Crystal, Symmetry, Case, Theory, Remark, Result
monoclinic ordered In0.125Al0.875N, "Cm, No. 8", "substitutional tantalum impurity at the aluminum site (Ta(Al)), chemically ordered alloy, 4b site, 4 N neighbors, mean bond length 1.90 Å", DFT-HSE06, -, "maximum stable charge state, q_max 2 e; q_min (lowest stable charge state) 0.00 e"
zinc-blende indium monoarsenide, -, interstitial phosphorus (P(i)), DFT-HSE06, a lower state may be missing; this method missed its lab check, "maximum stable charge state, q_max 1 e; q_min (lowest stable charge state) 0.00 e"
zinc-blende gallium monophosphide, "F-43m, No. 216", substitutional antimony impurity at the gallium site (Sb(Ga)), DFT-HSE06, -, "maximum stable charge state, q_max 2 e"
gallium(III) antimonide-I, -, substitutional chlorine impurity at the antimony site (Cl(Sb)), DD-RSH-CAM, -, "maximum stable charge state, q_max 2 e"
isolated Hf adatom on an unsupported 1T-HfSe2 monolayer, -, -, DFT-HSE06, a further charge may be stable, highest thermodynamically stable charge state 2 e; q_min (stable charge states) -1 e
2H-tungsten(IV) sulfide, "P63/mmc, No. 194", substitutional bromine impurity at the sulfur site (Br(S)), DD-RSH-CAM, this method missed its lab check, "maximum stable charge state, q_max 1 e; q_min (lowest stable charge state) 0.00 e"
tetragonal BaTiO3, P4mm, As on Ba's site, r2SCAN with HSE06 band edges, the perfect host is probably unstable at 0 K; a charge may not be stable; the carriers may be the host's own; a further charge may be stable, "maximum stable charge state, q_max 3 e"
alpha-germanium(II) telluride, -, interstitial magnesium (Mg(i)), DD-RSH-CAM, a further charge may be stable; a lower state may be missing; this method missed its lab check, "maximum stable charge state, q_max 2 e; q_min (lowest stable charge state) 0.00 e"
α-aluminium trifluoride, "R-3c, No. 167", substitutional magnesium impurity at the aluminum site (Mg(Al)), r2SCAN with HSE06 band edges, a further charge may be stable; this method missed its lab check, "maximum stable charge state, q_max 0.00 e; q_min (lowest stable charge state) -1 e"
ferroelectric orthorhombic zirconium(IV) oxide, -, substitutional arsenic impurity at the zirconium site (As(Zr)), r2SCAN with HSE06 band edges, this method missed its lab check, "maximum stable charge state, q_max 1 e; q_min (lowest stable charge state) -1 e"
diamond-cubic Ge, Fd-3m, Sr on Ge's site, DFT-HSE06, a further charge may be stable; this method missed its lab check, "maximum stable charge state, q_max 0.00 e; q_min (lowest stable charge state) -2 e"
monoclinic tungstia, "P21/c, No. 14", interstitial magnesium (Mg(i)), DFT-HSE06, a lower state may be missing; a further charge may be stable; this method missed its lab check, "maximum stable charge state, q_max 2 e; q_min (lowest stable charge state) 0.00 e"
cuprite (Cu2O), -, B replacing Cu, r2SCAN with HSE06 band edges, a further charge may be stable, "maximum stable charge state, q_max 2 e; q_min (lowest stable charge state) 0.00 e"
cubic carbon, "Fd-3m, No. 227", interstitial silicon (Si(i)), DFT-HSE06, a lower state may be missing; this method missed its lab check, "maximum stable charge state, q_max 1 e"
cubic ordered In0.75Al0.25As, "P-43m, No. 215", "substitutional nickel impurity at the aluminum site (Ni(Al)), alloy with an ordered atomic arrangement", DD-RSH-CAM, this method missed its lab check, "maximum stable charge state, q_max 0.00 e; q_min (lowest stable charge state) -1 e"
baddeleyite-type hafnium(IV) oxide, -, interstitial arsenic (As(i)), r2SCAN with HSE06 band edges, a lower state may be missing, "maximum stable charge state, q_max 5 e; q_min (lowest stable charge state) -3 e"
bixbyite In2O3, Ia-3, interstitial Al, DD-RSH-CAM, a further charge may be stable; a lower state may be missing; this method missed its lab check, "maximum stable charge state, q_max 3 e; q_min (lowest stable charge state) 0.00 e"
YAl3N4, Cm, "B on Y's site, an ordered alloy", r2SCAN with HSE06 band edges, -, "maximum stable charge state, q_max 2 e; q_min (lowest stable charge state) 0.00 e"
OH at the S site of a free-standing CdI2-type (1T) PtS2 monolayer, -, -, dielectric-dependent range-separated hybrid r2SCAN, -, highest thermodynamically stable charge state 1 e; q_min (stable charge states) -1 e
zinc-blende GeSi, F-43m, Re on Si's site, r2SCAN with HSE06 band edges, -, "maximum stable charge state, q_max 1 e; q_min (lowest stable charge state) -1 e"
alpha-quartz silicon(IV) oxide, "P3221, No. 154", interstitial potassium (K(i)), DFT-HSE06, a lower state may be missing; a further charge may be stable; this method missed its lab check, "maximum stable charge state, q_max 1 e; q_min (lowest stable charge state) 0.00 e"
wurtzite cadmium(II) selenide, "P63mc, No. 186", substitutional chromium impurity at the cadmium site (Cr(Cd)), r2SCAN+rVV10 with HSE06 band edges, a charge may not be stable; this method missed its lab check, "maximum stable charge state, q_max 2 e"
zinc-blende aluminium arsenide, "F-43m, No. 216", substitutional titanium impurity at the aluminum site (Ti(Al)), DFT-HSE06, this method missed its lab check, "maximum stable charge state, q_max 1 e; q_min (lowest stable charge state) -1 e"
Mo monovacancy in 2% biaxially tensile-strained freestanding single-layer 2H-MoS2, -, -, DFT-HSE06, a charge is only barely stable, highest thermodynamically stable charge state 1 e; q_min (stable charge states) -1 e